First-principles data

With r2SCAN+rVV10, we obtain for amorphous 60.8ZrO2–26.6Ta2O5–12.7HfO2 (mol%) (remark: a learned potential made the glass) a mean Born charge of Hf of 5.27 e, a mean Born charge of O of -2.54 e, a mean Born charge of Ta of 6.07 e and a mean Born charge of Zr of 5.35 e. With r2SCAN+rVV10, we obtain for amorphous 39.7HfO2–32.1SiO2–14.1Al2O3–14.1Y2O3 (mol%) (remark: a learned potential made the glass) a mean Born charge of Al of 2.89 e, a mean Born charge of Hf of 4.65 e, a mean Born charge of O of -2.11 e, a mean Born charge of Si of 3.33 e and a mean Born charge of Y of 3.78 e. With r2SCAN+rVV10, we obtain for amorphous 83.7TiO2–16.3Ta2O5 (mol%) (remark: a learned potential made the glass) a mean Born charge of O of -2.63 e, a mean Born charge of Ta of 6.56 e and a mean Born charge of Ti of 5.32 e. With r2SCAN+rVV10, we obtain for a-Sb17Ge5Se58Te20 (remark: a learned potential made the glass) a mean Born charge of Ge of 2.62 e, a mean Born charge of Sb of 3.15 e, a mean Born charge of Se of -1.43 e and a mean Born charge of Te of 0.83 e. With r2SCAN+rVV10, we obtain for amorphous 81SiO2–12.5Li2O–6.5Y2O3 (mol%) (remark: a learned potential made the glass) a mean Born charge of Li of 1.06 e, a mean Born charge of O of -1.70 e, a mean Born charge of Si of 3.19 e and a mean Born charge of Y of 3.53 e. Calculations on amorphous 59SiO2–31.7MgO–6La2O3–3.3K2O (mol%) with r2SCAN+rVV10 (remark: a learned potential made the glass) yield a mean Born charge of K of 1.20 e, a mean Born charge of La of 3.86 e, a mean Born charge of Mg of 2.02 e, a mean Born charge of O of -1.75 e and a mean Born charge of Si of 3.08 e. With r2SCAN+rVV10, we obtain for amorphous 72.6SiO2–27.4B2O3 (mol%) (remark: a learned potential made the glass; the cells have voids) a mean Born charge of B of 2.20 e, a mean Born charge of O of -1.56 e and a mean Born charge of Si of 3.22 e. With r2SCAN+rVV10, we obtain for a-As33Ge32Se35 (remark: a learned potential made the glass) a mean Born charge of As of -0.12 e, a mean Born charge of Ge of 2.05 e and a mean Born charge of Se of -1.70 e.